| formula | space group | system | method | remark | result |
|---|---|---|---|---|---|
| NiZn$_{2}$CuS$_{4}$ | I$\bar{4}$2m | - | r2SCAN | - | formation energy -0.6 eV per atom |
| HfLuN$_{2}$ | I4$_{1}$/amd | - | r2SCAN | - | density 12.92 g/cm³; energy above competing phases 25 meV/atom; cohesive energy 7.07 eV/atom; states at Fermi level 0.22 per eV per atom |
| BiRhO3 | R-3 | - | HSE06 | - | volume 17 Å³ per atom |
| Hf4TaN4 | I4/m | - | r2SCAN | - | shear modulus 158 GPa; Young's modulus 395 GPa |
| CsK2Ba6Pt5Zn4GaC12 | P-6m2 | - | r²SCAN+rVV10 | - | density 5.94 g/cm³; energy above competing phases 30 meV/atom; cohesive energy 5.19 eV/atom; states at Fermi level 0.42 per eV per atom |
| Mo$_{5}$N$_{3}$(0001) | P6$_{3}$/mmc | - | r2SCAN | - | surface energy 2.4 J/m² |
| Pb$_{2}$Sc | P6$_{2}$22 | - | HSE06 | - | computed band gap 0.0 eV |
| Fe$_{3}$Te$_{4}$(112) | I$\bar{4}$2m | - | r2SCAN | may be polar | surface energy 0.2 J/m² |
| BiScO2(OH)2 | Cm | - | r²SCAN+D4 | - | shear modulus 26 GPa; Young's modulus 72 GPa |
| Na2PtO2 | Immm | N on O's site | r²SCAN, against HSE06's band edges | - | defect's donor level, below the conduction-band bottom 2.54 eV; dopant acceptor level above the valence-band top 1.99 eV; defect's deepest level, from the nearer band edge 1.10 eV |
| BiAlTeO6 | P312 | (0001) surface | r2SCAN | - | surface energy 0.8 J/m² |
| Lu$_{2}$Cu$_{2}$O$_{3}$HSeS | R$\bar{3}$m | - | r²SCAN+D4 | - | net magnetic moment 0.0 μB per atom |